Simulation summary

| Formula | Space group | Case | Functional | Remark | Result |
|---|---|---|---|---|---|
| amorphous HfO2 with 6.7 OH groups/nm² | - | F atom (bonded to C, and to Hf of the surface) of intact adsorbed CF2, coverage 0.84 per nm² | HSE06 ΔSCF on r2SCAN+rVV10 geometries | its lab check passed, but had no case like this; one small patch, and a learned potential made the glass; partly dissociated, with a bond stretched by over 18%; at best metastable, as a reacted form is lower; a bond of the surface opens | core-level F 1s binding energy (from the vacuum level of the adsorbate-free surface, calibrated to one measured line) 689.65 eV |
| HfN (hafnium(III) nitride) | Fm-3m, No. 225 | unsupported Ø 0.76 nm nanowire with [100] axial orientation, made, 18 atoms per repeat, as Hf9N9, 300 K, current along the wire | PBEsol + non-self-consistent spin-orbit coupling on rescaled r2SCAN geometries | not checked against measurements | ballistic conductance 6.58 G₀; ballistic conductance per cross-sectional area 1.13 ×10¹⁵ S/m²; ratio to the bulk's ballistic conductance per area 1.07; ratio to the bulk's conductivity (at the same constant relaxation time) 0.819 |
| RuTi | Pm-3m, No. 221 | rhenium dopant on a titanium site | optB86b-vdW on r2SCAN geometries | not checked against measurements; may not be converged with the cell's size | solution energy (against bulk Re and bulk Ti) 2.40 eV |
| c-boron nitride | - | complex of a carbon dopant on a nitrogen site and a carbon dopant on a nitrogen site, charge +1, spin 1/2, about C2v symmetry, nucleus: B with 3 N at 1.51 to 1.53 Å, 1.93 Å from the atom with the most spin, mean of 2 alike | DD-PBE0 on HSE06 geometries | - | isotropic ¹¹B hyperfine coupling a -2.05 MHz; axial ¹¹B hyperfine coupling b (A∥ = a + 2b) 4.02 MHz; quadrupole coupling eQVzz/h of ¹¹B 2.53 MHz; net spin on the atom (in its Voronoi cell) 0.038 electrons |
| Mn_3 on bare Si(100)-p(2×2) with tilted (buckled) dimers | - | lowest form found, unreacted with the surface | rev-vdW-DF2 | the same calculation in r2SCAN+rVV10 missed its lab check; an atom lies within the surface; the intact adatom is only metastable; the flat form isn't level | binding energy per atom against isolated adatoms (positive if bound) 0.15 eV |
| zircon (ZrSiO4) | - | hydrogen at an interstitial site, charge 0, spin 1/2, about C1 symmetry, nucleus: Si with 4 O at 1.60 to 1.69 Å, 3.87 Å from the atom with the most spin | PBEsol on HSE06 geometries | this charge is never the stable one | net spin on the atom (in its Voronoi cell) 0.001 electrons |
| gas-phase protonolysis TS for Pt(OH)F5 + H2O → Pt(OH)2F4 + HF | - | triplet path, step 1 of 2 | ωB97X-D3(BJ) | - | magnitude of the imaginary frequency 86 cm-1; total Hirshfeld charge on the first reactant's atoms -0.19 e; net spin population on the first reactant's atoms 1.00 |
| rearranged form of amorphous Al2O3 with F | - | one impact of a neutral 25 eV Ar atom, incident along the normal, on a line that passes 1.32 Å from F 0.7 Å above the top and 1.45 Å from Al 0.5 Å below the top, slab at 0 K, depths below the host's highest atom, negative above it | r2SCAN molecular dynamics | one trajectory, not a mean; a learned potential made the glass | kinetic energy of the projectile (at 1.2 fs) 25.02 eV; kinetic energy of the projectile (at 7.1 fs) 24.90 eV; kinetic energy of the projectile (at 13 fs) 23.86 eV; kinetic energy of the projectile (at 19 fs) 20.26 eV; kinetic energy of the projectile (at 25.5 fs) 17.21 eV; kinetic energy of the projectile (at 32.5 fs) 13.68 eV |
| Ge(100)-2×1 with the dangling bond of every dimer atom saturated by one H | - | etch step (*Ge)2(*GeH)GeH + HF(g) + H2O(g) → (*Ge)2GeHF + *GeH2 + H2O(g) (HF breaking the Ge-Ge dimer bond, with H2O as the proton's relay), 1.28 nm² cell | transition-state theory on rev-vdW-DF2//r2SCAN+rVV10 | r2SCAN+rVV10 missed its lab check on barriers | log10 of the rate constant of crossing the barrier in s⁻¹ (from the adsorbed state, 250 °C) 0.1; log10 of the rate constant of crossing the barrier in s⁻¹ (from the adsorbed state, 600 °C) 5.1 |
| zinc-blende InP | F-43m | C on P's site next to Cd on In's site, charge -1, spin 1/2, about C3v symmetry, nucleus: Cd with 3 P at 2.56 Å and 1 C at 2.67 Å, part of the defect, 2.67 Å from the atom with the most spin | r2SCAN on HSE06 geometries | the isotropic part lacks core polarization | isotropic ¹¹¹Cd hyperfine coupling a 174 MHz; axial ¹¹¹Cd hyperfine coupling b (A∥ = a + 2b) -34.1 MHz |
| otherwise bare GaAs(110) | - | reaction AsH3(g) + CH3* → AsH2* + CH4(g) (exchange with a surface group; the molecule's H atom bonds to the surface group's C atom, and the rest of the molecule stays on the surface) at a surface Ga atom, a neighbouring As bears H, 1.35 nm² cell | r2SCAN+rVV10 | not checked against measurements | reaction energy (from the separated reactants to the separated products) -0.91 eV; reaction energy (from the separated reactants to the adsorbed products, before desorption) -1.13 eV |
| gaseous SOBr | - | name: bromooxosulfur | binary-encounter-Bethe (BEB) theory on G0W0 levels//ωB97X-D3(BJ) | not checked against measurements | electron-impact ionization rate coefficient (Maxwellian electrons, kT = 2 eV) 2e-16 m³/s; electron-impact ionization rate coefficient (Maxwellian electrons, kT = 3 eV) 1.8e-15 m³/s; electron-impact ionization rate coefficient (Maxwellian electrons, kT = 5 eV) 1.2e-14 m³/s; electron-impact ionization rate coefficient (Maxwellian electrons, kT = 10 eV) 6.1e-14 m³/s |